Within r²SCAN+rVV10, a parallel bilayer of SnS2 in AbC AbC stacking (sites lettered from the bottom, anions in capitals) (remark: not checked against measurements) is found to have a valence band edge relative to the vacuum level above the top surface (at 0.32 of the distance from Γ to M) of -7.088 eV, a VBM weight on layer 1 from the bottom of 50 %, a VBM weight on layer 2 from the bottom of 50 %, a conduction band minimum at M relative to the top vacuum level of -5.193 eV, a CBM weight on layer 1 from the bottom of 50 % and a CBM weight on layer 2 from the bottom of 50 %.
Within optB86b-vdW, a parallel bilayer of WSe2 in AbA BcB stacking (under a vertical pressure of 4 GPa, sites lettered from the bottom, anions in capitals) (remark: not checked against measurements) is found to have a valence band maximum with respect to the top-surface vacuum level of -4.983 eV and a conduction band minimum relative to the top vacuum level of -3.871 eV.
a 3-layer WS₂ structure ordered AbA, CaC, AcA from bottom to top (sites lettered from the bottom, anions in capitals) was studied in DFT-LDA (remark: not checked against measurements), where its valence band maximum with respect to the top-surface vacuum level equals -5.344 eV and its conduction band minimum relative to the top vacuum level equals -4.256 eV.
Within optB86b-vdW, a 3-layer stack of MoSi2N4 in AbBcBbA CaAbAaC AcCbCcA stacking (sites lettered from the bottom, anions in capitals) (remark: not checked against measurements) is found to have a valence band maximum with respect to the top-surface vacuum level of -5.478 eV and a conduction band minimum relative to the top vacuum level of -3.928 eV.
Within rev-vdW-DF2 with spin-orbit coupling, a stack of MoSe2, WSe2 and WSe2 (bottom to top) in AbA CaC AbA stacking (sites lettered from the bottom, anions in capitals, strained to a common lattice) (remark: not checked against measurements) is found to have a VBM at K relative to the vacuum level above of -5.083 eV, a VBM weight on layer 1 from the bottom of 0.00 %, a VBM weight on layer 2 from the bottom of 1 %, a VBM weight on layer 3 from the bottom of 99 %, an E_CBM at wave vector 0.56 × ΓK w.r.t. the vacuum above the top surface of -4.144 eV and a CBM weight on layer 1 from the bottom of 38 %.
Within rev-vdW-DF2 with spin-orbit coupling, an antiparallel bilayer of SnS2 on H-MoTe2 in AbA CbA stacking (sites lettered from the bottom, anions in capitals, strained to a common lattice) (remark: not checked against measurements; rough, as the gap is nearly or fully closed) is found to have a VBM at K relative to the vacuum level above of -5.317 eV, a VBM weight on layer 1 from the bottom of 99 %, a VBM weight on layer 2 from the bottom of 1 %, a conduction band minimum at M relative to the top vacuum level of -5.259 eV, a CBM weight on layer 1 from the bottom of 14 % and a CBM weight on layer 2 from the bottom of 86 %.
a 3-layer stack of WSi2N4 in AbBcBbA CaAbAaC AcCbCcA stacking (sites lettered from the bottom, anions in capitals) was studied in DFT-LDA (remark: not checked against measurements), where its valence band maximum with respect to the top-surface vacuum level equals -5.282 eV and its conduction band minimum relative to the top vacuum level equals -3.418 eV.
Within optB86b-vdW, a vdW stack of 4 MoSe₂ monolayers in AbA/BcB/AbA/BaB registry (sites lettered from the bottom, anions in capitals) (remark: not checked against measurements) is found to have a valence band maximum with respect to the top-surface vacuum level of -5.180 eV and a conduction band minimum relative to the top vacuum level of -4.222 eV.